Computed values

Task: estimate the optB86b-vdW on r2SCAN geometries result for vacancy-mediated Be diffusion in cubic TiN (space group No. 225) (N-site substitutional–vacancy pair, vacancy also on the N site) (remark: not checked against measurements).
Answer: impurity–vacancy binding energy (positive if attractive) 0.06 eV

Task: estimate the PBEsol on HSE06 geometries result for the Ta_Hf–Sr_Hf center in ZrHfO4 (space group No. 7) (polar orthorhombic phase, Hf and Zr in alternate (001) planes, charge 0, spin 1/2, about C1 symmetry, nucleus: Sr with 8 O at 2.32 to 3.05 Å, part of the defect, 2.33 Å from the atom with the most spin) (remark: this charge is never the stable one).
Answer: Voronoi atomic spin population ρ 0.021 electrons

Q: What does r2SCAN+rVV10 give for the reaction O-InMe(dmp)* + H2O → O-In(OH)(dmp)* + CH4 (co-reactant's ligand exchange; following O-H* + InMe2(dmp) → O-InMe(dmp)* + CH4; the grafted In is bonded to one O of the surface; dmp = 3-dimethylaminopropyl) on (101) surface of α-cristobalite SiO2 with 4.9 Q³ silanols per nm² (lateral cell size 1.63 nm²)?
A: The saddle-point distance R(In···O) of the bond formed in the reaction is 2.28 Å, the saddle-point distance R(H···O) of the bond formed in the reaction is 1.54 Å, the saddle-point distance R(H···C) of the bond formed in the reaction is 1.35 Å, the transition-state O-H bond length, shorter of the two bonds broken is 1.01 Å, the transition-state O-H bond length, longer of the two bonds broken is 1.31 Å and the saddle-point distance R(In···C) of the bond broken in the reaction is 2.37 Å.

Task: estimate the PBE0-D3(BJ) on r2SCAN+rVV10 geometries result for the reaction Se-Se + CH3OH → Se-OCH3 + H-Se of one molecule with one Se-Se bond in amorphous GeSe2 (at one 2.35 Å bond picked as typical, with the attacked Se bonded to 1 Se and 1 Ge, and the leaving Se to 1 Se and 1 Ge at an angle of 100° to the bond) (remark: a learned potential made the glass; the highest of 2 saddles).
Answer: theoretical band gap E_g at Γ for the transition structure 2.49 eV

Q: What does r2SCAN give for an O atom (bonded to 2 In and 1 Ga; 2.90 Å from the defect) at interstitial H (charge +1; as a hydroxyl; nearest metals Ga at 2.2 Å, Ga at 2.4 Å, Ga at 2.5 Å, In at 2.9 Å and Ga at 3.3 Å) in a-InGaO (In:Ga = 1:2) (remark: such values missed their lab check; a learned potential made the glass)?
A: The ¹⁷O quadrupolar coupling constant C_Q is 5.96 MHz and the asymmetry parameter η of the electric field gradient tensor is 0.26.

Q: What does rev-vdW-DF2 give for CH3NCH2 adsorbed on the Al/Cu-terminated (101) surface of θ-CuAl2?
A: The change in zero-point vibrational energy (ZPVE) upon adsorption is 0.05 eV, the q_Bader(ads) is -1.36 e, the Δφ on adsorption at 1.41 nm² per adsorbate is -0.23 eV and the top harmonic vibrational frequency of the adsorbed species is 2962 1/cm.

Task: estimate the r2SCAN result for near-interface N_Si–H complex in SiO2/Si(001) model 3 (within non-crystalline SiO2, 0.8 Å from interface no. 1) (remark: one site in one model; a metastable level in HSE06; the passivant doesn't stay bonded at the defect; its depth differs with its charge; the same calculation in HSE06 missed its lab check).
Answer: +2/+1 CTL with respect to the VBM of Si 0.03 eV

Task: estimate the HSE06 on r2SCAN geometries result for an O atom (bonded to 3 Ga; 3.97 Å from the defect) at interstitial H (charge -1; as H on metal; nearest metals Ga at 1.6 Å, Ga at 2.0 Å, Ga at 2.7 Å, Ga at 2.9 Å and Ga at 2.9 Å) in am-Ga2O3 (remark: such values missed their lab check; a learned potential made the glass; usually not the lowest form at this charge).
Answer: ¹⁷O quadrupolar coupling constant C_Q 5.73 MHz

Task: estimate the ωB97M-V/C-PCM//B3LYP-D4 with no outer waters and a literature proton hydration energy result for the aqueous equilibrium [Zr(H2PO4)(OH)(H2O)6]²⁺ ⇌ [Zr(HPO4)(OH)(H2O)4]⁺ + 2 H2O + H⁺ (ligand, in any protonation state: phosphate) (remark: the same calculation in ωB97M-V/SMD missed its lab check).
Answer: acid dissociation exponent at 25 °C -9.7

Task: estimate the PBEsol on rescaled r2SCAN geometries result for the defect pair of ruthenium and off-center fluorine, each replacing one aluminum atom, in cubic Al (space group No. 225) (separated by 3.37 Å, their lattice sites by 3.99 Å, 2 host atoms adjacent to both, 3 Al around F, 108-site supercell) (remark: the same calculation in r2SCAN missed its lab check on indium's pairs in Cu and Ag; may include binding to the vacancy beside F; may not be converged with the k-mesh).
Answer: binding energy of the complex (positive if association is favoured) 0.121 eV

Task: estimate the r2SCAN result for an O atom (bonded to 3 Ga and 1 Zn; to 2 Ga and 1 Zn without the defect; 2.60 Å from the defect) at interstitial H (charge -1; as H on metal; nearest metals Zn at 1.7 Å, Ga at 1.7 Å, Ga at 3.2 Å, Ga at 3.3 Å and Ga at 3.4 Å) in a-GaZnO (Ga:Zn = 2:1) (remark: not checked against measurements; a learned potential made the glass; usually not the lowest form at this charge; includes a lasting rearrangement of the glass; without the cell's charged background, about 0.2 eV higher per unit of positive charge; with the core hole its sign may differ).
Answer: initial-state oxygen 1s core-electron binding energy minus its mean value in the film without defects -0.39 eV and initial-state ΔBE(O 1s) vs. the same atom without the defect -0.16 eV

Task: estimate the binary-encounter-Bethe (BEB) theory on G0W0 levels//ωB97X-D3(BJ) result for gaseous Re(OMe) (name: methoxorhenium) (remark: not checked against measurements).
Answer: total electron-impact ionization cross section at 50 eV 11.6 Å², total electron-impact ionization cross section at 70 eV 12.0 Å², total electron-impact ionization cross section at 100 eV 11.5 Å², total electron-impact ionization cross section at 200 eV 9.05 Å², total electron-impact ionization cross section at 500 eV 5.33 Å² and total electron-impact ionization cross section at 1000 eV 3.23 Å²

Task: estimate the r2SCAN result for the O_i–Ge_Zr center in m-ZrO2 (charge +1, C1 symmetry, local vibrational mode: the only one, mainly a stretch of O-O) (remark: its lab check passed, but had no case like this).
Answer: vibrational frequency in the harmonic approximation 1097 1/cm, harmonic vibrational frequency with ¹⁸O substituted for ¹⁶O at the defect O atom 1066 1/cm and harmonic wavenumber ν̃ with oxygen-18 substituted for one oxygen-16 atom at a distance of 1.34 Å from the defect's oxygen 1068 1/cm

Q: What does r2SCAN+rVV10 give for the band of the Al-O stretch of OH bonded to two Al (mixed with the bend of OH bonded to two Al; one mode per cell) at the reacting site after the step O-H* + (O)2HfCl2* → (O)3HfCl* + HCl (earlier: HfCl4 binds at O-H and loses Cl as HCl, then the grafted group loses Cl as HCl to another O-H) on hydroxylated α-Al2O3(0001) surface with 15.3 bridging OH groups per nm² (A_cell = 1.4 nm²) (remark: the product may have lower forms; less sure, as it couples to atoms that were held)?
A: The weight of the assigned motion in the band is 52 %.

Task: estimate the HSE06//r2SCAN+rVV10 result for the reaction H(surface) + HCl(g) → Cl(surface) + H2(g) on diamond(111), with one H on each top C atom, after replacing 1.1 H per nm² by Cl (A = 0.88 nm² per surface cell) (remark: r2SCAN+rVV10 missed its lab check on metals).
Answer: average reaction energy from zero to this coverage 0.90 eV

Q: What does LAK on r2SCAN geometries give for an O atom (bonded to 2 In and 2 Zn; 3.24 Å from the defect) at an O vacancy holding one H (charge +1; as H on metal; the missing O was bonded to 2 In and 2 Zn; nearest metals In at 1.9 Å, Zn at 2.0 Å, Zn at 2.2 Å, In at 3.0 Å and Ga at 3.0 Å) in amorphous oxide with a metal composition of In:Ga:Zn = 1:1:4 (remark: such values missed their lab check; a learned potential made the glass)?
A: The ¹⁷O quadrupolar coupling constant C_Q is -2.24 MHz.

Q: What does r2SCAN+rVV10//rev-vdW-DF2 give for the reaction C2H6* → 2 CH3* on Al-terminated D023-ZrAl3(110) (remark: the same calculation in rev-vdW-DF2 missed its lab check)?
A: The E_TS − E_IS, with the adsorbed reactant as initial state is 2.70 eV and the apparent activation barrier, referenced to the gas-phase reactant is 2.50 eV.

Q: What does PBE0-D3(BJ)//ωB97X-D3(BJ) give for the gas-phase dissociative electron attachment e⁻ + SeMe(NiPr2) → SeMe + NiPr2⁻ (remark: not checked against measurements)?
A: The thermochemical threshold at 0 K is 1.27 eV.

Q: What does r2SCAN give for an H atom (neighbours Zn at 1.67 Å (which has 3 O), In at 1.91 Å (4 O); nearest O at 2.94 and 2.95 Å) at an O vacancy holding one H (charge +1; as H on metal; the missing O was bonded to 1 In and 2 Zn; nearest metals Zn at 1.8 Å, In at 2.0 Å, Zn at 2.6 Å, Zn at 3.4 Å and Zn at 3.4 Å) in amorphous In-Ga-Zn oxide (In:Ga:Zn = 2:1:3) (remark: such values missed their lab check, which had only other elements; a learned potential made the glass)?
A: The electric quadrupole coupling constant C_Q of the ²H nucleus is 0.053 MHz and the asymmetry parameter η of the electric field gradient tensor is 0.52.

Task: estimate the DD-r2SCAN result for the Be_i–Sc_Ga center in GaN (minimum-energy configuration at every charge state) (remark: not checked against measurements).
Answer: Ω_rel for q = +2 with E_F at the valence-band maximum 12.3 Å³, ΔV_rel (q = +2, E_F = E_C) 24.4 Å³, strain derivative of the defect formation energy, dE_f/dε, for biaxial tension in the (001) plane, q = +2, E_F at the VBM -288 meV/%, rate of change of the formation energy with uniaxial-stress tensile strain along [100], q = +2, Fermi energy at the valence band edge, lowest value over orientations -108 meV/% and strain coefficient of the formation energy (tension positive) for uniaxial loading along [100] with free lateral relaxation, most positive over orientations, charge +2, Fermi level at E_V -75 meV/%

Task: estimate the HSE06 result for the P_In–P_In center in InP (charge -1, spin 1/2, about C1 symmetry, nucleus: In with 4 P at 2.55 to 2.57 Å, 3.74 Å from the atom with the most spin) (remark: this charge is never the stable one; the isotropic part lacks core polarization).
Answer: smallest-magnitude principal value of the ¹¹⁵In hyperfine tensor 206 MHz, indium-115 hyperfine tensor eigenvalue with the second-largest absolute value 209 MHz and ¹¹⁵In hyperfine A-tensor eigenvalue with the largest absolute value 227 MHz

Task: estimate the transition-state theory on r2SCAN+rVV10 result for the reaction Ge2H6(g) → Ge2H5* + H* (dissociative adsorption) at neighbouring atoms of two dimers in one row (bare Ge and bare Ge) on clean Si(001)-2×1 (2.36 nm² cell) (remark: this method missed its lab check on barriers).
Answer: log10 of the rate constant in s⁻¹ from the adsorbed state at 800 °C 9.9 and log10 of the rate constant in s⁻¹ from the adsorbed state at 1000 °C 10.1

Q: What does DD-PBE0 on HSE06 geometries give for the V_N–C_B center in cubic BN (space group No. 216) (charge +1, spin 1/2, about C3v symmetry, nucleus: N with 1 C at 1.47 Å and 3 B at 1.58 to 1.59 Å, 1.47 Å from the atom with the most spin, mean of 3 alike)?
A: The isotropic hyperfine parameter A_iso of ¹⁴N is 1.27 MHz, the ¹⁴N dipolar HFCC A_dip (A∥ = A_iso + 2A_dip) is 1.94 MHz, the ¹⁴N quadrupole coupling constant e²qQ/h is 2.35 MHz and the Voronoi atomic spin population ρ is 0.021 electrons.

Task: estimate the r2SCAN result for an N dangling bond (backed by two Ga and one Al) near the interface of SiO2 on the polar faces of Al0.25Ga0.75N (0.8 Å into the Al0.25Ga0.75N from interface 2, the N face, (000-1), of Al0.25Ga0.75N against SiO2, total charge 0, reaction: N-H → bare N + H on a nearby anion) (remark: one path at one site in one model; only H's modes are counted, with one too many at the saddle; not checked against measurements).
Answer: zero-point energy of the transition state minus that of the reactant state, with hydrogen -0.136 eV, ZPE correction to the forward barrier (D) -0.096 eV, ZPE(transition state) − ZPE(final state) for hydrogen -0.116 eV, zero-point vibrational energy correction to the reverse activation barrier, deuterium isotope -0.082 eV, reaction ZPE change, products minus reactants, with ¹H -0.020 eV and ZPE correction to the reaction energy (D) -0.014 eV

Task: estimate the harmonic transition-state theory on rev-vdW-DF2 result for the reaction Ni(CH2CHCH2)2* → Ni(CH2CHCH2)(CH2CCH2)* + H* on Ni-terminated δ-Ni2Si(100) (axes b < a < c) precovered with 2.9 N(CH3)2 per nm² (lateral cell area: 1.05 nm²) (remark: this method missed its lab check on clean surfaces' barriers; the layer rearranges into a higher form than its reference, and a lower one may exist; an adsorbed state may be short-lived; may be too fast, as any rise to the separated fragments isn't counted).
Answer: log10 of the rate constant of the forward reaction in s⁻¹ at 200 °C 5.1, log10 of the rate constant of the forward reaction in s⁻¹ at 300 °C 6.6 and log10 of the rate constant of the forward reaction in s⁻¹ at 400 °C 7.6

Q: What does HSE06 give for the Au_Sn defect in rutile SnO2 (spin magnetic moments of 1 and 2 μB in charge states 0 and -1, respectively) (remark: the spin is unsure; such barriers missed their lab check, and real ones can be far lower)?
A: The classical electron capture barrier at charge 0 from the configuration coordinate diagram is 0.14 eV, the Marcus barrier for electron capture in charge state 0 is 0.13 eV and the E_b (Marcus), hole capture, q = -1 is 0.51 eV.

Q: What does ωB97X-D3(BJ) give for the RuF5···SiH3N(CH3)2 reactant complex on the gas-phase ligand-exchange pathway to Ru(N(CH3)2)F4 + SiH3F (spin multiplicity 4)?
A: The Ru–F separation for the bond that undergoes scission in the reaction is 1.86 Å, the Mayer bond order of the reaction's scissile Ru–F bond is 0.81, the Si–N separation for the bond that undergoes scission in the reaction is 1.82 Å, the Mayer bond order of the reaction's scissile Si–N bond is 0.82, the separation of the ruthenium and nitrogen atoms between which the reaction forms a bond is 2.13 Å and the MBO(Ru–N) for the bond formed during the reaction is 0.56.

Q: What does r2SCAN give for the Σ3 (111)[1-10] symmetric tilt CSL boundary in CsCl-type RuAl with Al substituted by Mg (areal solute density 1/0.62 nm⁻²) (remark: not checked against measurements; the fracture surfaces are metastable)?
A: The solute-induced change in the work of separation per solute atom in the Rice-Wang model, lowest-energy site on either fracture surface (negative = embrittling) is -0.43 eV, the W_sep(segregated) − W_sep(clean), solute at the lowest-energy site on either fracture surface is -0.11 J/m² and the E(solute at its most stable site on either fracture surface) − E(solute substituted in bulk RuAl) is -1.49 eV.

Task: estimate the RPBE on PBEsol geometries result for interstitial S at the ⟨100⟩ edge dislocation in Ta (space group Im-3m) (Burgers vector ⟨100⟩, line along ⟨011⟩, glide plane (011), one defect per 9.3 Å of line) (remark: the same calculation in r2SCAN missed its lab check).
Answer: defect–dislocation interaction energy, with attraction counted as positive 2.58 eV

Q: What does r2SCAN give for I_i diffusion in cubic AlNi (space group No. 221) (I kicks out a host Al in its rest configuration, highest-energy saddle point for 3D diffusion, 8×Ni and 6×Al around I, displaced host Al and Ni)?
A: The energy quantum of the softest of the three localised iodine vibrations with the host held fixed is 16 meV, the energy quantum of the second-highest of the three localised iodine vibrations with the host held fixed is 16 meV and the energy of the highest of the three local vibrational modes of I in a frozen host lattice is 20 meV.

Q: What does r2SCAN give for an O atom (bonded to 2 Ga and 2 Zn; 3.36 Å from the defect) at interstitial H (charge -1; as a hydroxyl; nearest metals Ga at 2.4 Å, Ga at 2.6 Å, Zn at 2.6 Å, Ga at 2.7 Å and Zn at 2.9 Å) in amorphous Ga-Zn oxide (Ga:Zn = 5:1) (remark: not checked against measurements; a learned potential made the glass; metals trap two of the electrons; includes a lasting rearrangement of the glass; without the cell's charged background, about 0.2 eV higher per unit of positive charge; with the core hole its sign may differ)?
A: The initial-state oxygen 1s core-electron binding energy minus its mean value in the film without defects is 0.06 eV and the initial-state ΔBE(O 1s) vs. the same atom without the defect is 0.15 eV.

Task: estimate the r2SCAN-D4//ωB97X-D3(BJ) result for the reactant complex of the gas-phase oxidative addition NiCl2 + HBr → NiHBrCl2 (triplet) (remark: not checked against measurements).
Answer: ΔH_298 with respect to the isolated reactants -38.3 kJ mol⁻¹